{"compound": "orthorhombic FeRhPtAl", "space_group": "Pmmm", "method": "PET-OMat-S (machine-learned potential)", "bulk modulus B0 [GPa]": 183}
{"compound": "BiSbTe3", "system": "sheet, +1.6% biaxial strain in its plane", "method": "PBE+rVV10L", "EA [eV]": 4.54}
{"compound": "AlTaO4", "space_group": "Cmmm", "method": "DFT (PBE)", "remark": "without LO-TO splitting", "top zone-centre optical mode [cm-1]": 821}
{"compound": "monoclinic ordered Cd0.8Zn0.2Te", "space_group": "Cm", "system": "-0.5% equibiaxial strain in (001)", "method": "MACE-MPA-0 (machine-learned potential)", "ΔE vs. the undeformed cell [meV/atom]": 0.252, "average in-plane stress (σxx + σyy)/2 (tensile > 0) [GPa]": -0.230}
{"compound": "trigonal Ga2AlSb3", "space_group": "P3m1", "method": "PET-MAD-S 1.6+D3(BJ) (machine-learned potential)", "atomic volume [Å3/atom]": 28.6}
{"compound": "Cu2PbO2", "space_group": "C2/c", "system": "-2.25% biaxial strain in the (010) plane, other dimensions held", "method": "DFT (LDA)", "ΔE vs. the undeformed cell [meV/atom]": 8.593, "average in-plane stress (σxx + σyy)/2 (tensile > 0) [GPa]": -4.617}
{"compound": "BiSbSTe2", "system": "sheet, +0.5% biaxial strain in its plane", "method": "PBE+SOC", "VBM depth below vacuum [eV]": 5.17}
{"compound": "kappa-Fe3AlC", "space_group": "Pm-3m", "method": "DFT (r2SCAN)", "DOS near EF (about ±0.2 eV) [states/eV per atom]": 0.722, "spin polarisation near the Fermi level [%]": 0.75, "largest local magnetic moment (spin contribution) [μB]": 1.776}
{"compound": "Mo5Ge3", "space_group": "P63/mcm", "method": "PET-OMat-S (machine-learned potential)", "atomic volume [Å3/atom]": 15.4}
{"compound": "MgPd2In", "space_group": "Fm-3m", "method": "PET-OMat-S (machine-learned potential)", "remark": "without LO-TO splitting", "top zone-centre optical mode [cm-1]": 235}
{"compound": "monoclinic Zr2Pd5Zn5", "space_group": "Cm", "system": "+0.8% equibiaxial strain in (001)", "method": "DFT (PBE)", "a-axis length [Å]": 9.178, "unit-cell edge length b [Å]": 5.264, "unit-cell edge length c [Å]": 8.610, "crystal density [g/cm³]": 8.700, "average nearest-neighbor distance ⟨dNN⟩ [Å]": 2.606, "minimum first-shell distance around Pd [Å]": 2.477}
{"compound": "cubic ordered LuAs0.75P0.25", "space_group": "Pm-3m", "method": "PET-MAD-S 1.6 (machine-learned potential)", "bulk modulus B0 [GPa]": 89}